First-principles data

When Na2ZnSnS4 (I-4) is calculated with r2SCAN+rVV10, the E_f is -0.98 eV atom⁻¹. We ran DFT-r2SCAN on triclinic Sn2P2O7 and found that its E_f is -2.06 eV atom⁻¹. We ran the Bethe-Salpeter equation (on r2SCAN's bands) on KCoTiO4 (Pma2) and found that its total oscillator strength of the first bright excitonic transition is 0.18 per nm³, its ΔE_ST is 607.1 meV, its f_osc (first bright exciton, optimal polarization) is 0.6 per nm³, its S_1 exciton binding energy (BSE) is 1.542 eV, its E(first bright exciton) − E(S_1) is 801 meV and its energy of the first non-dark singlet exciton relative to the lowest singlet is 633 meV. When LiHf2N3 (Cmce) is calculated with DFT-HSE06, the theoretical minimum direct band gap is 1.40 eV and the density ρ is 7.74 g/cm³. When SnAs2Te3I2 (R-3m) is calculated with r2SCAN+rVV10 with independent particles and HSE06's gap, the ε_∞ (IPA) is 24.26, the difference in optical absorption threshold between polarizations is 0.12 eV and the linear absorption coefficient at a wavelength of 589 nm is 75.68 per μm. We ran DFT-HSE06 on NaHF2 (Pnnm) and found that its magnetic moment is 0.00 Bohr magnetons per atom. When NbMoN (P4/nmm) is calculated with anisotropic Eliashberg theory in PBEsol, the T_c obtained by solving the anisotropic Eliashberg equations is 8.7 K. We ran DFT-r2SCAN on YMg2Cd (F-43m) and found that its resistivity ρ at 300 K is 13.9 μΩ·cm.